Calculated properties

Crystal, Case, Functional, Remark, Result
uncovered (111) face of copper, "C atom (bonded to 3 H and Si; one of 3 alike) of intact adsorbed SiHMe3, θ = 1.14 nm⁻²", PBEsol ΔSCF on r²SCAN+rVV10 geometries, "its lab check passed, but had no case like this; the hole is probably overscreened in this small cell", "binding energy of the C 1s photoemission line (zero at the Fermi level, calibrated using one measured line) 284.55 eV"
clean α-Al2O3(0001) slab, "C atom (bonded to H and 2 C) of intact adsorbed acetylacetone (enol), θ = 0.73 nm⁻²", HSE06 ΔSCF on r²SCAN+rVV10 geometries, "at best metastable, as a reacted form is lower; less sure, as electrons probably drifted into a level that the hole pulls down", BE(C 1s) relative to E_vac of the surface prior to adsorption (single-line experimental calibration) 290.73 eV
uncovered (0001) face of ruthenium, "C atom (in C2H3O; bonded to O and C, and to Ru of the surface) of reacted MeCHO (split into C2H3O (on Ru) and H (on Ru)), θ = 0.99 nm⁻²", PBEsol ΔSCF on r²SCAN+rVV10 geometries, other products may be lower, "binding energy of the C 1s photoemission line (zero at the Fermi level, calibrated using one measured line) 285.33 eV"
"dried a-SiO2 with strained, exposed Si atoms and 1.4 free OH groups per nm²", "C atom (in C7H5CoO2; bonded to H, 2 C and Co; one of 5 alike) of reacted CoCp(CO)2 (inserted into a surface Si-O bond), θ = 0.69 nm⁻²", PBEsol ΔSCF on r²SCAN+rVV10 geometries, "its lab check passed, but had no case like this; one small patch, and a learned potential made the glass; the surface is metastable, as it has a lower form; other products may be lower", BE(C 1s) relative to E_vac of the surface prior to adsorption (single-line experimental calibration) 291.09 eV
Mo(110) surface with a 1/2 ML (2×1) oxygen overlayer in threefold sites, "C atom (bonded to H and 2 C; one of 5 alike) of intact adsorbed PhSH, θ = 0.89 nm⁻²", PBEsol ΔSCF on r²SCAN+rVV10 geometries, "its lab check passed, but had no case like this", "binding energy of the C 1s photoemission line (zero at the Fermi level, calibrated using one measured line) 284.43 eV"
β-Si3N4(0001) with 6.0 NH2 and 6.0 NH per nm², "C atom (in CH3; bonded to 3 H, and to N of the surface) of reacted CH2 (turned into CH3 (with H from the slab, on N)), coverage 0.67 per nm²", HSE06 ΔSCF on r²SCAN+rVV10 geometries, "its lab check passed, but had no case like this; other products may be lower", BE(C 1s) relative to E_vac of the surface prior to adsorption (single-line experimental calibration) 289.86 eV
0.25 ML O(fcc)/Ir(111)-(2×2), "C atom (in CH3; bonded to 3 H, and to Ir of the surface; one of 2 alike) of reacted GaMe3 (split into CH3Ga (on Ir) and 2 × CH3 (on Ir)), θ = 0.98 nm⁻²", r²SCAN ΔSCF on r²SCAN+rVV10 geometries, "its lab check passed, but had no case like this; other products may be lower", "binding energy of the C 1s photoemission line (zero at the Fermi level, calibrated using one measured line) 282.62 eV"
amorphous HfO2 with 6.7 OH per nm², "C atom (bonded to H, C and N; 1.1 Å below the adsorbate-free surface's top heavy atom) of intact adsorbed imidazole, coverage 0.84 per nm²", PBEsol ΔSCF on r²SCAN+rVV10 geometries, "its lab check passed, but had no case like this; one small patch, and a learned potential made the glass", BE(C 1s) relative to E_vac of the surface prior to adsorption (single-line experimental calibration) 290.13 eV